Computed values

compound  case  method  result
Si  N interstitial, charge 0, Cs symmetry, local vibrational mode: the 2nd highest of 4  r²SCAN  mode kinetic energy fraction on the defect N 0.73; squared amplitude of the normalized mass-weighted eigenvector on a Si atom 1.73 Å from the defect N 0.14; squared amplitude of the normalized mass-weighted eigenvector on a Si atom 1.78 Å from the defect N 0.08; squared amplitude of the normalized mass-weighted eigenvector on a Si atom 1.76 Å from the defect N 0.04; displacement angle θ relative to ⟨111⟩ (defect N) 14 deg
α-quartz SiO2  complex of a Ge-on-Si substitution and an O self-interstitial, charge +2, C1 symmetry, local vibrational mode: the only one, mainly a stretch of O-O  r²SCAN  mode kinetic energy fraction on the defect O 0.50; mode kinetic energy fraction on O at 1.22 Å from the defect's O 0.49; angle of the mode eigenvector to the crystallographic c axis at the defect's oxygen atom 77 deg